DFT results

Crystal, Symmetry, Functional, Result
Ba2As (barium arsenide), Cmce, r2SCAN+rVV10, EFG V_zz (Ba) 0.99 ×10²¹ V/m²; EFG asymmetry parameter η at the Ba site 0.03; magnitude of C_Q(Ba) 5.63 MHz; frequency of the uppermost Ba NQR line 2.82 MHz; EFG V_zz (As) 2.71 ×10²¹ V/m²; EFG asymmetry parameter η at the As site 0.06
intermetallic Tm2Pt, Pnma, r²SCAN, EFG V_zz (Pt) 16.1 ×10²¹ V/m²; EFG asymmetry parameter η at the Pt site 0.55
Co2Rh3Pt2, Cmmm, r²SCAN, EFG V_zz (Pt) -5.36 ×10²¹ V/m²; EFG asymmetry parameter η at the Pt site 0.84
Ba6PdN, C2/m, r2SCAN+rVV10, EFG V_zz (N) -0.33 ×10²¹ V/m²; EFG asymmetry parameter η at the N site 0.72; magnitude of C_Q(N) 0.161 MHz; frequency of the uppermost N NQR line 0.150 MHz
intermetallic Y3PdPt8, R3m, r²SCAN, EFG V_zz (Pd) 0.25 ×10²¹ V/m²; magnitude of C_Q(Pd) 4.06 MHz; frequency of the uppermost Pd NQR line 1.22 MHz
intermetallic Sr5Pt2Ag, I4/mcm, r²SCAN, EFG V_zz (Pt) -16.2 ×10²¹ V/m²; EFG asymmetry parameter η at the Pt site 0.02
intermetallic Pt2Ag7Au2, C2/m, r²SCAN, EFG V_zz (Pt) 3.18 ×10²¹ V/m²; EFG asymmetry parameter η at the Pt site 0.24; EFG V_zz (Au) -9.41 ×10²¹ V/m²; EFG asymmetry parameter η at the Au site 0.46; magnitude of C_Q(Au) 124 MHz; frequency of the uppermost Au NQR line 64.3 MHz
intermetallic Mg5IrPt4, P4/mmm, r²SCAN, EFG V_zz (Ir) 3.24 ×10²¹ V/m²; EFG asymmetry parameter η at the Ir site 0.00; magnitude of C_Q(Ir) 63.8 MHz; frequency of the uppermost Ir NQR line 31.9 MHz
Y5Ir2Sn, I4/mcm, r²SCAN, EFG V_zz (Ir) -13.4 ×10²¹ V/m²; EFG asymmetry parameter η at the Ir site 0.37; magnitude of C_Q(Ir) 264 MHz; frequency of the uppermost Ir NQR line 135 MHz; EFG V_zz (Sn) -2.99 ×10²¹ V/m²; EFG asymmetry parameter η at the Sn site 0.00
intermetallic Mg6AuIn, P-6m2, r²SCAN, EFG V_zz (Au) -4.13 ×10²¹ V/m²; EFG asymmetry parameter η at the Au site 0.00; magnitude of C_Q(Au) 54.6 MHz; frequency of the uppermost Au NQR line 27.3 MHz
FrHg3F9, P6/mmm, r²SCAN, EFG V_zz (Hg) 5.55 ×10²¹ V/m²; EFG asymmetry parameter η at the Hg site 0.92; magnitude of C_Q(Hg) 51.9 MHz; frequency of the uppermost Hg NQR line 29.4 MHz
intermetallic SrCaLa2Pt, P4/mmm, r²SCAN, EFG V_zz (Pt) -43.2 ×10²¹ V/m²; EFG asymmetry parameter η at the Pt site 0.00
Fe3Rh4Ir2, C2/m, r²SCAN, EFG V_zz (Ir) 2.40 ×10²¹ V/m²; EFG asymmetry parameter η at the Ir site 0.38; magnitude of C_Q(Ir) 47.3 MHz; frequency of the uppermost Ir NQR line 24.2 MHz
intermetallic AuBi3, P2_1/m, r2SCAN+rVV10, EFG V_zz (Au) 5.24 ×10²¹ V/m²; EFG asymmetry parameter η at the Au site 0.52; magnitude of C_Q(Au) 69.3 MHz; frequency of the uppermost Au NQR line 36.2 MHz
CsAuSe2 (cesium gold selenide), P4/mbm, r2SCAN+rVV10, EFG V_zz (Au) 20.2 ×10²¹ V/m²; EFG asymmetry parameter η at the Au site 0.49
intermetallic Nb8Ir, I4/mmm, r²SCAN, EFG V_zz (Ir) 26.6 ×10²¹ V/m²; EFG asymmetry parameter η at the Ir site 0.00; magnitude of C_Q(Ir) 526 MHz; frequency of the uppermost Ir NQR line 263 MHz
GePtSiSr, Cmcm, r²SCAN, EFG V_zz (Pt) 3.21 ×10²¹ V/m²; EFG asymmetry parameter η at the Pt site 0.14
K2AgCuF6 (potassium silver copper fluoride), Fm-3m, r2SCAN+U, EFG V_zz (Cu) -1.87 ×10²¹ V/m²; magnitude of C_Q(Cu) 9.97 MHz; frequency of the uppermost Cu NQR line 4.98 MHz; EFG V_zz (F) 13.5 ×10²¹ V/m²
AgIrS2 (silver iridium sulfide), R-3m, r²SCAN, EFG V_zz (Ir) 13.8 ×10²¹ V/m²; EFG asymmetry parameter η at the Ir site 0.00; magnitude of C_Q(Ir) 273 MHz; frequency of the uppermost Ir NQR line 137 MHz
LaIr2As2 (lanthanum iridium arsenide), P4/nmm, r²SCAN, EFG V_zz (La) 0.31 ×10²¹ V/m²; magnitude of C_Q(La) 1.53 MHz; frequency of the uppermost La NQR line 0.328 MHz
intermetallic CaLaMg2Au4, P4/mmm, r²SCAN, EFG V_zz (Au) 1.46 ×10²¹ V/m²; EFG asymmetry parameter η at the Au site 0.64
SrSbTe2F, P4/nmm, r2SCAN+rVV10, EFG V_zz (Sb) -6.54 ×10²¹ V/m²; EFG asymmetry parameter η at the Sb site 0.00
FeNi4Pt, Cmmm, r²SCAN, EFG V_zz (Pt) -0.67 ×10²¹ V/m²; EFG asymmetry parameter η at the Pt site 0.33
Na2Hg2IrO6 (sodium mercury iridium oxide), C2/m, r²SCAN, EFG V_zz (Hg) -63.9 ×10²¹ V/m²; EFG asymmetry parameter η at the Hg site 0.16